{"formula": "monoclinic MoZrSe2Te2", "sg": "P2/m", "xc": "rVV10", "frequency of the lowest Γ-point optical mode (negative values denote imaginary frequencies) [cm-1]": 67.70}
{"formula": "orthorhombic BaCsBr3", "sg": "Pnma", "case": "on the lattice of CsPbBr3", "xc": "DFT-HSE06", "frequency of the lowest Γ-point optical mode (negative values denote imaginary frequencies) [cm-1]": 14.97}
{"formula": "orthorhombic Al3CuRu2", "sg": "Cmmm", "xc": "DFT-r2SCAN", "frequency of the lowest Γ-point optical mode (negative values denote imaginary frequencies) [cm-1]": 139.2}
{"formula": "orthorhombic ZnAu2CaSr", "sg": "Imm2", "xc": "DFT-HSE06", "frequency of the lowest Γ-point optical mode (negative values denote imaginary frequencies) [cm-1]": 53.11}
{"formula": "tetragonal NOClF4", "sg": "I4cm", "case": "at 3 GPa", "xc": "HSE06+D3", "frequency of the lowest Γ-point optical mode (negative values denote imaginary frequencies) [cm-1]": 63.02}
{"formula": "tetragonal ordered Mg0.5Cd0.25Zn0.25S", "sg": "I-42m", "xc": "DFT-r2SCAN", "frequency of the lowest Γ-point optical mode (negative values denote imaginary frequencies) [cm-1]": 80.13, "directionally averaged lattice thermal conductivity κL at 300 K [W/mK]": 9.917, "κL (⊥ c, 300 K) [W/mK]": 10.91, "mean κ_lat of the monoisotopic crystal at T = 300 K [W/mK]": 10.23}
{"formula": "tetragonal PtRu", "sg": "P4/mmm", "case": "on the lattice of CoPt", "xc": "MACE-MPA-0 (machine-learned potential)", "frequency of the lowest Γ-point optical mode (negative values denote imaginary frequencies) [cm-1]": 194.3}
{"formula": "rhombohedral MgTiF6 (magnesium hexafluorotitanate)", "sg": "R-3", "xc": "DFT-PBEsol", "frequency of the lowest Γ-point optical mode (negative values denote imaginary frequencies) [cm-1]": 14.14}
{"formula": "spinel cadmium indate", "sg": "Fd-3m", "case": "+0.5% uniaxial strain along [001]", "xc": "DFT-r2SCAN", "frequency of the lowest Γ-point optical mode (negative values denote imaginary frequencies) [cm-1]": 86.14}
{"formula": "trigonal Ga2VTi3N2", "sg": "P3m1", "xc": "DFT-r2SCAN", "frequency of the lowest Γ-point optical mode (negative values denote imaginary frequencies) [cm-1]": 96.28}
{"formula": "ScTi5", "sg": "P-62m", "xc": "DFT-r2SCAN", "frequency of the lowest Γ-point optical mode (negative values denote imaginary frequencies) [cm-1]": 152.6}
{"formula": "SrFeCoSi2", "sg": "I-4m2", "case": "+2.25% biaxial strain in the (001) plane", "xc": "DFT-r2SCAN", "frequency of the lowest Γ-point optical mode (negative values denote imaginary frequencies) [cm-1]": 145.1}
{"formula": "ZnIn2SnN4", "sg": "I-4", "xc": "DFT-r2SCAN", "frequency of the lowest Γ-point optical mode (negative values denote imaginary frequencies) [cm-1]": 128.3, "κL (⊥ c, 300 K) [W/mK]": 47.84}
{"formula": "rhombohedral ordered Mg0.2Cd0.8Se", "sg": "R3m", "xc": "DFT-PBEsol", "frequency of the lowest Γ-point optical mode (negative values denote imaginary frequencies) [cm-1]": 24.04}
{"formula": "Ca2PF", "sg": "Pmmn", "case": "+3% biaxial strain in the (001) plane, other dimensions held", "xc": "MACE-MPA-0 (machine-learned potential)", "frequency of the lowest Γ-point optical mode (negative values denote imaginary frequencies) [cm-1]": 72.27}
{"formula": "In2GaAlP4", "sg": "Cm", "case": "-2.4% biaxial strain in the (100) plane", "xc": "DFT-r2SCAN", "frequency of the lowest Γ-point optical mode (negative values denote imaginary frequencies) [cm-1]": 61.32, "⟨ε∞⟩": 8.837, "directionally averaged long-wavelength refractive index": 2.973}